(0001)-oriented hexagonal YH3O3 surface (P63/m, no. 176), film thickness 3.5 Å by DFT (PBEsol) => γ_surf 0.3 J m⁻²
(0001)-oriented IrZn2Ge surface (P63/mmc, no. 194), film thickness 12.3 Å by r2SCAN meta-GGA => γ_surf 1.2 J m⁻²
(0001)-oriented MnNi3 surface (P63/mmc, no. 194), film thickness 4.0 Å by DFT (PBEsol) => γ_surf 2.3 J m⁻²
(010)-oriented Ag7Cu3 surface (Amm2, no. 38), film thickness 6.0 Å by PET-OMAD-S (machine-learned potential) => γ_surf 1.3 J m⁻²
K2NaNbO4 (I-4), (100) surface, 11.4 Å film by HSE12s (remark: doubtful: it includes the strain energy of another functional's geometry) => γ_surf 0.4 J m⁻²
(001)-oriented alpha-RhBi2 surface, film thickness 12.3 Å by HSE06 hybrid DFT (remark: doubtful: it includes the strain energy of another functional's geometry) => γ_surf 0.8 J m⁻²
(100)-oriented TaRh2Zn surface (I4/mmm, no. 139), film thickness 6.1 Å by WC (remark: doubtful: it includes the strain energy of another functional's geometry) => γ_surf 2.8 J m⁻²
(101)-oriented Ta2Ge surface (I4/mcm, no. 140), film thickness 10.0 Å by HSE06 hybrid DFT (remark: doubtful: it includes the strain energy of another functional's geometry) => γ_surf 2.3 J m⁻²
(100)-oriented SrMnGe surface (P4/nmm, no. 129), film thickness 9.9 Å by HSE12 (remark: doubtful: it includes the strain energy of another functional's geometry) => γ_surf 1.2 J m⁻²
(010)-oriented NbPtAu surface (Cmcm, no. 63), film thickness 14.9 Å by mBEEF (remark: doubtful: it includes the strain energy of another functional's geometry) => γ_surf 2.5 J m⁻²
(010)-oriented Bi5Sb7 surface (Cm, no. 8), film thickness 6.6 Å by BEEF-vdW (remark: doubtful: it includes the strain energy of another functional's geometry) => γ_surf 0.4 J m⁻²
(100)-oriented SrCu2Si2 surface (I4/mmm, no. 139), film thickness 8.3 Å by r²SCAN+D3(BJ)-ATM+SOC (remark: doubtful: it includes the strain energy of another functional's geometry) => γ_surf 1.4 J m⁻²
(100)-oriented TiNb3C2N2 surface (I4/mmm, no. 139), film thickness 10.9 Å by r2SCAN meta-GGA => γ_surf 1.5 J m⁻²
PdIn2 (Fddd), (100) surface, 8.2 Å film by HSE06 hybrid DFT (remark: doubtful: it includes the strain energy of another functional's geometry) => γ_surf 0.8 J m⁻²
(010)-oriented BeZn2S3 surface (Imm2, no. 44), film thickness 16.5 Å by r²SCAN+D3(BJ)-ATM => γ_surf 0.7 J m⁻²
(0001)-oriented Ni3Sn-type La3Al surface (P63/mmc, no. 194), film thickness 13.4 Å by HSE06 hybrid DFT (remark: doubtful: it includes the strain energy of another functional's geometry) => γ_surf 0.8 J m⁻²
(11-20)-oriented Cr4ZnC2P surface (P-6m2, no. 187), film thickness 5.7 Å by HISS (remark: doubtful: it includes the strain energy of another functional's geometry) => γ_surf -0.2 J m⁻²
Si3C2Ge (Pmn21), (100) surface, 7.8 Å film by DFT-LDA (remark: doubtful: it includes the strain energy of another functional's geometry) => γ_surf 2.0 J m⁻²
(010)-oriented RbSbS2 surface (P-1, no. 2), film thickness 9.2 Å by vdW-DF-cx (remark: doubtful: it includes the strain energy of another functional's geometry) => γ_surf 0.4 J m⁻²
(001)-oriented NbCo surface (Pnma, no. 62), film thickness 7.5 Å by PET-OMat-S (machine-learned potential) => γ_surf 2.2 J m⁻²
(100)-oriented WPd2 surface (Immm, no. 71), film thickness 5.5 Å by EAM (force field) => γ_surf 2.1 J m⁻²
(110)-oriented Sc3AgIn2 surface (P4/mmm, no. 123), film thickness 9.5 Å by r²SCAN+SOC => γ_surf 1.1 J m⁻²
(10-11)-oriented Ca4Pt3 surface (R-3m, no. 166), film thickness 4.1 Å by DFT (PBEsol) => γ_surf 0.8 J m⁻²
(0001)-oriented Mn2Ga2Sn surface (P-3m1, no. 164), film thickness 5.0 Å by DFT (PBEsol) => γ_surf 1.5 J m⁻²